DFT results

5-atom Au cluster on Ru(0001), with a full layer of H in fcc hollows, most stable horizontal arrangement
functional: r2SCAN+rVV10
remark: the flat form isn't level
shortest intracluster Au–Au distance: 2.72 Å
d<sub>min</sub>(H_surf): 1.88 Å
q<sub>B</sub>(cluster): -0.27 e
Hirshfeld net spin population N↑ − N↓ of the cluster: 0.0 μ_B
E<sub>adh</sub>, frozen free-cluster reference (positive = bound): 5.53 eV